Computed values

Compound	Case	Functional	Remark	Result
gas-phase reaction SiF3(NHiPr) → SiF3(NH2) + propene	-	transition-state theory on CCSD(T)//PBE0-D3(BJ)	not checked against measurements	log10 of the high-pressure rate constant in s⁻¹ (200 °C) -20.6; log10 of the high-pressure rate constant in s⁻¹ (300 °C) -14.7; log10 of the high-pressure rate constant in s⁻¹ (400 °C) -10.5
vacuum-separated HfO$_2$ ($\bar{1}$01) slab containing 8 cation layers and constructed from the monoclinic structure (space group P21/c)	uncapped, biaxial strain: +3%	HSE06 on r2SCAN+rVV10 geometries	not checked against measurements	surface energy (mean of both faces, relative to the equally strained crystal) 1.33 J/m²; energy relative to the bulk monoclinic (P21/c) phase without strain 460.8 meV per cation; energy of the equally strained crystal that it was cut from relative to the bulk monoclinic (P21/c) phase without strain 78.8 meV per cation; magnitude of the difference between its faces' vacuum levels 0.00 eV
SiH3(NEt2) adsorbed on hydroxylated α-Al2O3(0001), with 15.3 bridging OH per nm²	not dissociated, surface concentration 0.73E14 cm-2	ωB97M-V//r2SCAN+rVV10	not checked against measurements	adsorption energy (negative if bound) -0.79 eV
Si(100)-p(2×2) (clean, buckled dimers)	surface Si atom (bonded to 3 Si, and to Al of the adsorbate; 0.2 Å below the adsorbate-free surface's top heavy atom) beside reacted AlMe2(OiPr) (split into C4H10AlO (on Si) and CH3 (on Si)), 0.85 nm⁻² coverage	r2SCAN on r2SCAN+rVV10 geometries	other products may be lower	Bader charge of Si (ground state) -0.63 e; Bader charge of Si (with the core hole, counting its charge) -1.55 e